Q: What does r2SCAN give for La1 Ni1 Sn1 [No. 12]?
A: The wavelength (dip in reflectance) is 430 nm and the reflectance (dip in reflectance) is 42 %.

Q: What does HSE06 give for NdTb3S6 [P21/m] (remark: 4f levels left out)?
A: The calculated least direct gap is 1.81 eV.